First-principles data

Within HSEsol, the (100) surface of IrSiTe (P21/c) (11.5 Å film) is found to have a calculated smallest direct gap of 1.004 eV. Substitutional Ge on the C site (next to 2 Hf, 1 Mo and 3 Zr) in HfZr2MoC4 (P-1) (1 in every 16 substituted) was studied in HSE06, where its density of states within about 0.4 eV of the Fermi energy equals 0.266 states/eV per atom.